DFT results

Within harmonic transition-state theory on RPBE//rev-vdW-DF2, adsorbed MoO2Br2 reacting with adsorbed Si to give adsorbed MoO2Br plus adsorbed SiBr on the Si-terminated (110) surface of Mo3Si precovered with 8.9 Si per nm² (simulation cell of 1.35 nm² in the surface plane) (remark: the surface itself rearranges; only an estimate, as no saddle converged; may be too fast, as any rise to the separated fragments isn't counted) is found to have a log10 of the forward rate constant in s⁻¹ at 200 °C, per site at unit coverages of 11.5, a log10 of the forward rate constant in s⁻¹ at 300 °C, per site at unit coverages of 11.7 and a log10 of the forward rate constant in s⁻¹ at 400 °C, per site at unit coverages of 11.8.
Within harmonic transition-state theory on r2SCAN+rVV10//rev-vdW-DF2, the reaction SiH3Cl* → SiH2Cl* + H* on Si-terminated tetragonal MoSi2(112) precovered with 4.0 PF3 per nm² (1.24 nm² cell) (remark: the same calculation in rev-vdW-DF2 missed its lab check on clean surfaces' barriers; an adsorbed state may be short-lived; the layer has a lower arrangement that the search missed; the search may have missed a lower arrangement of the layer) is found to have a log10(k_f/s⁻¹) at 200 °C of 7.3, a log10(k_f/s⁻¹) at 300 °C of 8.0 and a log10(k_f/s⁻¹) at 400 °C of 8.5.
the reaction Mo(CH2CHCH2)Cp(CO)2* + O* → MoCp(CO)2* + CH2CH(CH2)O* on Mo(321) precovered with 10.8 O per nm² (simulation cell of 1.67 nm² in the surface plane) was studied in harmonic transition-state theory on optB88-vdW//rev-vdW-DF2 (remark: the same calculation in rev-vdW-DF2 missed its lab check on clean surfaces' barriers; an adsorbed state may be short-lived; it may split as it lands; the barrier may be far too high, as the path may not begin at the reactant's lowest pose; the surface itself rearranges; the program warned about an electronic state; the layer rearranges into a higher form than its reference, and a lower one may exist; the path's real top is probably higher; only an estimate, as no saddle converged; may be too fast, as any rise to the separated fragments isn't counted; further bonds break past the saddle), where its log10 of the forward rate constant in s⁻¹ at 200 °C, per site at unit coverages equals -35.2, its log10 of the forward rate constant in s⁻¹ at 300 °C, per site at unit coverages equals -27.0 and its log10 of the forward rate constant in s⁻¹ at 400 °C, per site at unit coverages equals -21.2.
the reaction Ti(CH3)2Cp2* → Ti(cyclo[CCHCHCHCH])(CH3)2(Cp)* + H* on Si-terminated C54-TiSi2(111) precovered with 13.2 H per nm² (simulation cell of 1.82 nm² in the surface plane) was studied in harmonic transition-state theory on rev-vdW-DF2 (remark: this method missed its lab check on clean surfaces' barriers; the surface itself rearranges; the layer rearranges into a lower form than its reference; the layer has a lower arrangement that the search missed; counts from the reactant's rearranged layer; the top may be too high, as its layer is in a higher form than the reactant's; the search may have missed a lower arrangement of the layer; may include a further rebuilding of the surface; may be too fast, as any rise to the separated fragments isn't counted), where its log10(k_f/s⁻¹) at 200 °C equals -3.8, its log10(k_f/s⁻¹) at 300 °C equals -1.1 and its log10(k_f/s⁻¹) at 400 °C equals 0.9.
Within harmonic transition-state theory on optB88-vdW//rev-vdW-DF2, the reaction HCOOH* → CHOH* + O* on Ru(0001) precovered with 1.3 cod per nm² (1.59 nm² cell, cod: 1,5-cyclooctadiene) (remark: the same calculation in rev-vdW-DF2 missed its lab check on clean surfaces' barriers) is found to have a log10(k_f/s⁻¹) at 200 °C of 4.8, a log10(k_f/s⁻¹) at 300 °C of 6.0 and a log10(k_f/s⁻¹) at 400 °C of 7.0.
Within harmonic transition-state theory on optB88-vdW//rev-vdW-DF2, the reaction RuCl2* → RuCl* + Cl* on Al/Ru-terminated RuAl(110) (remark: the same calculation in rev-vdW-DF2 missed its lab check on barriers; the barrier may be too low, as DFT didn't follow the whole path) is found to have a log10(k_f/s⁻¹) at 200 °C of 8.1, a log10(k_f/s⁻¹) at 300 °C of 8.8, a log10(k_f/s⁻¹) at 400 °C of 9.4 and a log10 k_b (s⁻¹ per site, unit coverages) at 300 °C of 6.2.
Within harmonic transition-state theory on r2SCAN+rVV10//rev-vdW-DF2, the reaction HCOOH* → COOH* + H* on Rh(211) precovered with 1.7 (MeCp) per nm² (1.78 nm² cell) (remark: the same calculation in rev-vdW-DF2 missed its lab check on clean surfaces' barriers; the layer has a lower arrangement that the search missed; no saddle, as the path falls straight to the products; the slab's lower magnetic state isn't used) is found to have a log10(k_f/s⁻¹) at 200 °C of 13.0, a log10(k_f/s⁻¹) at 300 °C of 13.1, a log10(k_f/s⁻¹) at 400 °C of 13.1 and a log10 k_b (s⁻¹ per site, unit coverages) at 300 °C of 5.2.
Within harmonic transition-state theory on r2SCAN+rVV10//rev-vdW-DF2, the reaction SiH3N(CH3)2* → N(CH3)2* + SiH3* on Si-terminated tetragonal WSi2(112) precovered with 14.5 F per nm² (1.24 nm² cell) (remark: the same calculation in rev-vdW-DF2 missed its lab check on clean surfaces' barriers; the surface itself rearranges; the layer rearranges into a higher form than its reference, and a lower one may exist; the layer has a lower arrangement that the search missed; the barrier may be too high, as the path starts above the reactants' lowest state; may include a further rebuilding of the surface; may be too fast, as any rise to the separated fragments isn't counted) is found to have a log10(k_f/s⁻¹) at 200 °C of -14.0, a log10(k_f/s⁻¹) at 300 °C of -9.1 and a log10(k_f/s⁻¹) at 400 °C of -5.7.
Within harmonic transition-state theory on r2SCAN+rVV10//rev-vdW-DF2, Mo(NH3)(CO)4* dissociation to Mo(NH2)(CO)4* and H* on the Mo/N termination of β-Mo2N(001) (remark: the same calculation in rev-vdW-DF2 missed its lab check on barriers) is found to have a log10(k_f/s⁻¹) at 200 °C of 0.9, a log10(k_f/s⁻¹) at 300 °C of 2.9 and a log10(k_f/s⁻¹) at 400 °C of 4.3.
Within harmonic transition-state theory on rev-vdW-DF2, the reaction H2* + Cl* → HCl* + H* on Al-terminated γ-TiAl(110) precovered with 11.0 Cl per nm² (simulation cell of 1.37 nm² in the surface plane) (remark: this method missed its lab check on clean surfaces' barriers; the surface itself rearranges; the layer rearranges into a lower form than its reference; the layer has a lower arrangement that the search missed; the barrier may be too high, as the path starts above the reactants' lowest state; may include a further rebuilding of the surface; the layer is metastable) is found to have a log10 of the forward rate constant in s⁻¹ at 200 °C, per site at unit coverages of -21.5, a log10 of the forward rate constant in s⁻¹ at 300 °C, per site at unit coverages of -16.1 and a log10 of the forward rate constant in s⁻¹ at 400 °C, per site at unit coverages of -12.3.
Within harmonic transition-state theory on optB88-vdW//rev-vdW-DF2, the reaction Hf(CH3)(NH2)Cp2* + H* → Hf(NH2)Cp2* + CH4* on Hf/N-terminated HfN(100) (remark: the same calculation in rev-vdW-DF2 missed its lab check on barriers) is found to have a log10 of the forward rate constant in s⁻¹ at 200 °C, per site at unit coverages of -7.4, a log10 of the forward rate constant in s⁻¹ at 300 °C, per site at unit coverages of -3.8, a log10 of the forward rate constant in s⁻¹ at 400 °C, per site at unit coverages of -1.2 and a log10 k_b (s⁻¹ per site, unit coverages) at 300 °C of -5.2.
Within harmonic transition-state theory on rev-vdW-DF2, the reaction Co(CH2CHCH2)(CO)3* → Co(CH2CHCH2)(CO)2* + CO* on Co/Si-terminated CoSi(100) precovered with 5.1 I per nm² (1.56 nm² cell) (remark: this method missed its lab check on clean surfaces' barriers; may be too fast, as any rise to the separated fragments isn't counted) is found to have a log10(k_f/s⁻¹) at 200 °C of -7.8, a log10(k_f/s⁻¹) at 300 °C of -4.6, a log10(k_f/s⁻¹) at 400 °C of -2.4 and a log10 of the reactive sticking coefficient at 300 °C, neglecting site blocking by the layer of -18.8.
Within harmonic transition-state theory on r2SCAN+rVV10//rev-vdW-DF2, splitting of CH2N(CH)CH2* into co-products CH2NCH2* and CH* on the (111) face of platinum (remark: the same calculation in rev-vdW-DF2 missed its lab check on barriers) is found to have a log10(k_f/s⁻¹) at 200 °C of 6.3, a log10(k_f/s⁻¹) at 300 °C of 7.6, a log10(k_f/s⁻¹) at 400 °C of 8.5 and a log10 k_b (s⁻¹ per site, unit coverages) at 300 °C of -1.0.
the reaction Al(Me-amd)Cl2* → Al(Me-amd)Cl* + Cl* on Al-terminated NiAl(100) (Me-amd: N,N'-dimethylacetamidinate) was studied in harmonic transition-state theory on optB88-vdW//rev-vdW-DF2 (remark: the same calculation in rev-vdW-DF2 missed its lab check on barriers), where its log10(k_f/s⁻¹) at 200 °C equals 8.1, its log10(k_f/s⁻¹) at 300 °C equals 9.0, its log10(k_f/s⁻¹) at 400 °C equals 9.6, its log10 k_b (s⁻¹ per site, unit coverages) at 300 °C equals 7.7 and its reactive sticking coefficient at 300 °C (log10) equals 0.0.
I abstraction from adsorbed SiIOCH(CH2N(CH3)2)(CH3), giving SiOCH(CH2N(CH3)2)(CH3)* and I*, on Ni/Si-terminated NiSi(010) (axes b < a < c) was studied in harmonic transition-state theory on RPBE//rev-vdW-DF2, where its log10(k_f/s⁻¹) at 200 °C equals 9.9, its log10(k_f/s⁻¹) at 300 °C equals 10.4, its log10(k_f/s⁻¹) at 400 °C equals 10.8 and its log10 k_b (s⁻¹ per site, unit coverages) at 300 °C equals 7.1.
HI* scission (→ H* + I*) on ZrSi2(021), Si-terminated, with lattice parameters c < a < b was studied in harmonic transition-state theory on r2SCAN+rVV10//rev-vdW-DF2 (remark: the same calculation in rev-vdW-DF2 missed its lab check on barriers; the saddle is mainly another motion than the bond's breaking), where its log10(k_f/s⁻¹) at 200 °C equals 11.5, its log10(k_f/s⁻¹) at 300 °C equals 11.8, its log10(k_f/s⁻¹) at 400 °C equals 12.0, its log10 k_b (s⁻¹ per site, unit coverages) at 300 °C equals -6.7 and its reactive sticking coefficient at 300 °C (log10) equals -0.1.